Simulation summary

formula; symmetry; functional; result
ZrTi2AuN; P4/mmm, #123; r²SCAN; "⟨q_Bader⟩(Zr) 1.69 e; ⟨q_Bader⟩(Ti) 1.36 e; ⟨q_Bader⟩(Au) -2.38 e; ⟨q_Bader⟩(N) -2.04 e"
Cu4P3Se4; P-1, #2; r²SCAN; "⟨q_Bader⟩(Cu) 0.37 e; ⟨q_Bader⟩(P) 0.11 e; ⟨q_Bader⟩(Se) -0.46 e"
Ba2AuScO4; P4/mmm, #123; r²SCAN; "⟨q_Bader⟩(Ba) 1.54 e; ⟨q_Bader⟩(Au) 0.17 e; ⟨q_Bader⟩(Sc) 2.07 e; ⟨q_Bader⟩(O) -1.33 e"
Hg2OsCl8; C2/m, #12; r²SCAN+rVV10; "⟨q_Bader⟩(Hg) 0.88 e; ⟨q_Bader⟩(Os) 1.54 e; ⟨q_Bader⟩(Cl) -0.41 e"